Simulation summary

compound  space group  method  Fermi-level density of states [per eV per atom]
Ti3Ta3N  Fd-3m  r2SCAN meta-GGA  0.95